{"compound": "Co5LaSr4O15", "space_group": "C2", "method": "r²SCAN+U", "La 5d orbital occupancy per atom": 1.1, "occupied La 5d band centre relative to E_F [eV]": -2.95, "La 4f orbital occupancy per atom": 0.2, "occupied La 4f band centre relative to E_F [eV]": -1.95, "Co 3d orbital occupancy per atom": 6.8, "occupied Co 3d band centre relative to E_F [eV]": -5.09}
{"compound": "IrSr6Ba", "space_group": "C2/c", "method": "r²SCAN", "V/N [A^3/atom]": 51.4}
{"compound": "C2H7NaO4S2", "space_group": "Pna2_1", "method": "r²SCAN+rVV10", "H 1s orbital occupancy per atom": 0.6, "occupied H 1s band center relative to the valence band maximum [eV]": -5.58, "C 2p orbital occupancy per atom": 3.1, "occupied C 2p band center relative to the valence band maximum [eV]": -5.00, "O 2p orbital occupancy per atom": 4.9, "occupied O 2p band center relative to the valence band maximum [eV]": -3.34}
{"compound": "Ir2Si3", "space_group": "P6_3/mmc", "method": "r²SCAN", "avg. Bader charge (Ir) [e]": -1.92, "avg. Bader charge (Si) [e]": 1.28}
{"compound": "Zn2VTi2", "space_group": "C2/m", "method": "r²SCAN", "titanium 3d density of states at the Fermi energy per eV per titanium atom": 0.94, "vanadium 3d density of states at the Fermi energy per eV per vanadium atom": 0.76, "zinc 3d density of states at the Fermi energy per eV per zinc atom": 0.015}
{"compound": "double perovskite cesium sodium lanthanum chloride", "method": "r²SCAN+rVV10", "avg. Bader charge (Cs) [e]": 0.89, "avg. Bader charge (Na) [e]": 0.88, "avg. Bader charge (La) [e]": 2.09, "avg. Bader charge (Cl) [e]": -0.79}
{"compound": "ZrPaI6", "space_group": "P-31m", "method": "r²SCAN+rVV10 shifted to the HSE06 gap", "RI (long-wavelength limit)": 2.40, "electronic part of the relative permittivity (ε_el)": 5.76, "optical constant n at 589 nm": 3.57, "optical birefringence (λ → ∞)": 0.646, "birefringence value (Δn) at λ = 589 nm": 2.944, "absorption threshold for vertical transitions at α = 1 μm⁻¹ [eV]": 1.63}
{"compound": "AgGaGe2O6", "space_group": "C2/c", "method": "r²SCAN", "B/G ratio": 2.51, "longitudinal wave speed c_L [km s⁻¹]": 4.26, "transverse acoustic velocity [km s⁻¹]": 2.17, "Debye velocity [km s⁻¹]": 2.43, "Debye temperature (Θ_D) [K]": 301, "minimum lattice thermal conductivity κ_min [W m-1 K-1]": 0.83}